We ran MACE-MPA-0 (machine-learned potential) on the (101) surface of SrRuGa (P4/nmm) (3.8 Å film) and found that its surface energy is 0.86 J m⁻².
We ran WC on the (010) face of monoclinic Y2ScAlO6 (P21/c) (11.1 Å film) (remark: doubtful: it includes the strain energy of another functional's geometry) and found that its surface energy is 1.52 J m⁻².
We ran optB88-vdW on the (001) face of orthorhombic Ti3Ga (Pmmn) (10.2 Å film) (remark: doubtful: it includes the strain energy of another functional's geometry) and found that its surface energy is 1.94 J m⁻².
When the (11-20) face of rhombohedral V2AlC (vanadium aluminium carbide) (R3m) (5.8 Å film) is calculated with hybrid DFT (HSE06) (remark: doubtful: it includes the strain energy of another functional's geometry), the surface energy is 2.90 J m⁻².
We ran HSE12s on the (10-10) face of rhombohedral Ti2Pt3Cu3 (R32) (10.1 Å film) (remark: doubtful: it includes the strain energy of another functional's geometry) and found that its surface energy is 1.98 J m⁻².
We ran DFT (LDA) on the (11-20) face of hexagonal UCuGa (P63/mmc) (9.1 Å film) (remark: doubtful: it includes the strain energy of another functional's geometry) and found that its surface energy is 1.74 J m⁻².
When the (110) face of tetragonal MoRh2Zn (P4/mmm) (3.9 Å film) is calculated with hybrid DFT (HSE06) (remark: doubtful: it includes the strain energy of another functional's geometry), the surface energy is 2.39 J m⁻².
When the (10-10) face of rhombohedral PbSnSSe (R-3m) (3.6 Å film) is calculated with rMS-RPBEl (remark: doubtful: it includes the strain energy of another functional's geometry), the surface energy is 0.27 J m⁻².